Computed values

crystal & symmetry & functional & remark & energy relative to the composition-weighted average of Ba$_2$CaRuSe$_6$ and Ba$_2$CaFeSe$_6$ in their I4/m forms [meV per atom] \\
\hline
Ba4Ca2FeRuSe12 & C2/m & SOGGA & doubtful: it includes the strain energy of another functional's geometry & -4.179 \\